First-principles data

[r2SCAN+rVV10 with HSE06 band edges] Ba₂GaGeN [P2₁/m], vanadium incorporated on the Ga sublattice, under the most favorable growth conditions for the defect (remark: further charges may be stable): charge-state +2 formation energy (EF at the VB maximum) = 3.12 eV, charge-state +1 formation energy (EF at the VB maximum) = 2.98 eV
[r2SCAN with HSE06 band edges] barium magnesium disilicate [P4̄2₁m], Al_Si defect, under the most favorable growth conditions for the defect (remark: further charges may be stable): charge-state +1 formation energy (EF at the VB maximum) = 1.72 eV, charge-state 0 formation energy (EF at the VB maximum) = 1.51 eV, charge-state -1 formation energy (EF at the VB maximum) = 3.48 eV
[r2SCAN with HSE06 band edges] scheelite-type potassium periodate, Sr_K defect, in equilibrium with the competing phases the host would decompose into (remark: further charges may be stable): charge-state +1 formation energy (EF at the VB maximum) = -2.72 eV
[r2SCAN+rVV10 with HSE06 band edges] HgCdTeSe [R3m], La on Hg's site, in the growth that favours it most: charge-state +1 formation energy (EF at the VB maximum) = 1.11 eV, charge-state 0 formation energy (EF at the VB maximum) = 1.51 eV
[r2SCAN+rVV10 with HSE06 band edges] Ga4SnSb2Se [I-42m], Si on Ga's site, in the growth that favours it most (remark: further charges may be stable): charge-state +1 formation energy (EF at the VB maximum) = 0.73 eV, charge-state 0 formation energy (EF at the VB maximum) = 1.39 eV
[r2SCAN with HSE06 band edges] wurtzite beryllium telluride [P6₃mc], Teᵢ defect, under the most favorable growth conditions for the defect: charge-state +2 formation energy (EF at the VB maximum) = 3.88 eV, charge-state +1 formation energy (EF at the VB maximum) = 3.98 eV, charge-state 0 formation energy (EF at the VB maximum) = 4.24 eV, charge-state -1 formation energy (EF at the VB maximum) = 6.68 eV, charge-state -2 formation energy (EF at the VB maximum) = 8.86 eV
[r2SCAN with HSE06 band edges] Mg2Zn3SeS4 [I-4m2], N on Se's site, in the growth that favours it most (remark: further charges may be stable): charge-state +1 formation energy (EF at the VB maximum) = 3.13 eV, charge-state 0 formation energy (EF at the VB maximum) = 2.17 eV, charge-state -1 formation energy (EF at the VB maximum) = 3.22 eV
[r2SCAN+rVV10 with HSE06 band edges] ordered SrSe₀.₇₅S₀.₂₅ [P4/mmm], Srᵢ defect, under the most favorable growth conditions for the defect (remark: further charges may be stable): charge-state +2 formation energy (EF at the VB maximum) = -1.24 eV